clean Si(001)-2×1, band of the symmetric Si-H stretch of SiH2 bonded to Cl and Ge (one mode per cell) at the reacting site after the step SiH3Cl(g) → SiH2Cl* + H* (at neighbouring atoms of two dimers in one row (bare Si and bare Ge)), 2.4 nm² cell by r²SCAN+rVV10 (remark: the product may have lower forms) -> mean length of the bonds involved in the stretch 1.481 Å, bond-parallel Cartesian force constant k_∥ between the two bonded atoms 17.1 eV/Å²
amorphous SiO2 with 4.1 OH per nm², band of the symmetric C-H stretch of CH3 bonded to N (one mode per cell) at the reacting site after the step (O)2Hf(NEtMe)2* + H2O → (O)2Hf(NEtMe)(OH)* + HNEtMe (earlier: Hf(NEtMe)4 binds at O-H and loses NEtMe as HNEtMe, then the grafted group loses NEtMe as HNEtMe to another O-H), 1.5 nm² cell by PBEsol (remark: one small patch, and a learned potential made the glass; the product may have lower forms) -> mean length of the bonds involved in the stretch 1.109 Å
NH2/NH-terminated β-Si3N4(0001) (6.0 NH2 nm⁻², 6.0 NH nm⁻²), band of the antisymmetric N-H stretch of hydrogen-bonded NH2 bonded to Hf and Si (one mode per cell) at the reacting site before the step N-H* + N-HfCl3* → (N)2HfCl2* + HCl (earlier: HfCl4 binds at N-H and loses Cl as HCl), 1.5 nm² cell by r²SCAN+rVV10 -> mean length of the bonds involved in the stretch 1.019 Å, bond-parallel Cartesian force constant k_∥ between the two bonded atoms 38.7 eV/Å², H···N hydrogen-bond length 2.11 Å
hydroxylated m-HfO2(-111) surface (OH coverage: 2.3 nm⁻² terminal, 2.3 nm⁻² bridging), band of the Mo-O stretch of O bonded to Mo (the lower in wavenumber of 2 such; one mode per cell) at the reacting site after the step O-H* + MoOCl4 → O-MoOCl3* + HCl, 1.3 nm² cell by r²SCAN+rVV10 (remark: other bonds also changed, which the equation doesn't show; the product may have lower forms) -> mean length of the bonds involved in the stretch 1.710 Å, bond-parallel Cartesian force constant k_∥ between the two bonded atoms 41.4 eV/Å², weight of the assigned motion in the band 80 %